First-principles data

- Sc4SiS2 in Pnma, non-spin-polarized: r2SCAN density 3.33 g/cm3, atomization energy per atom 5.30 eV per atom, density of states at the Fermi energy 0.646 per eV per atom
- V4Mn3Os in Pmmm, non-spin-polarized: r2SCAN density 9.53 g/cm3, atomization energy per atom 4.76 eV per atom, density of states at the Fermi energy 0.455 per eV per atom